First-principles data

Hg15Cd16MnO16Se16 in P1, #1
functional: r2SCAN
average volume per atom: 21.4 Å^3/atom

CdZr4N3 in P63/mmc, (10-10) surface
functional: r2SCAN
vacuum work function: 3.12 eV